clean β-Si3N4(0001) slab, C atom (bonded to N and 3 C; C-N 1.51 Å, C-C 1.52 to 1.53 Å) of intact adsorbed SiH2(NHtBu)2, coverage 0.67 per nm² by PBEsol ΔSCF on r2SCAN+rVV10 geometries (remark: not checked against measurements; the surface is metastable, as it has a lower form; partly dissociated, with a bond stretched by over 18%; at best metastable, as a reacted form is lower) => core-level C 1s binding-energy shift (relative to C bonded to N and 3 C in gaseous SiH2(NHtBu)2) 0.18 eV
a-GeSe2, reaction Ge-Se + H2 → Ge-H + H-Se of one molecule with one Ge-Se bond, at one 2.4 Å bond picked for a low product, with the attacked Ge bonded to 4 Se, and the leaving Se to 2 Ge at an angle of 79° to the bond by PBE0-D3(BJ) on r2SCAN+rVV10 geometries (remark: a learned potential made the glass) => calculated Eg (Γ point, unreacted cell without the molecule) 2.39 eV, calculated Γ-point electronic gap of the cell in the initial state (molecule in place, not yet reacted) 2.38 eV, calculated electronic gap of the cell at k = 0 in the transition state (TS) 1.85 eV, calculated product-state energy gap of the cell at the Gamma point 2.40 eV
antipolar orthorhombic (Pbca) ZrO2 with Gd on 12.5% of the cation sites and compensating vacancies on 3.12% of the O sites, clamped to the polar phase's (001) plane at +2% biaxial strain, in its own lowest orientation, one quasi-random Zr28Gd4O62 cell by HSE06 on r2SCAN+rVV10 geometries (remark: not checked against measurements; a more distorted form of the stress-free polar phase is lower) => ΔE vs. polar Pca21 film -19.1 meV per formula unit
Ru (No. 194), interstitial C paired with Mo substituting for Ru, 96-site supercell by DFT (r2SCAN) (remark: not checked against measurements; only an order of magnitude, with no vibrational entropy) => base-10 logarithm of the mass-action constant for pair formation at 100 °C (dilute solution, concentrations per host atom) 3.6, base-10 logarithm of the mass-action constant for pair formation at 400 °C (dilute solution, concentrations per host atom) 2.4